DFT results

1. TaSi₃C₄ in Amm2, No. 38, neutral Li interstitial, 32-atom cell: DFT-r2SCAN largest shift of a host atom 0.222 Å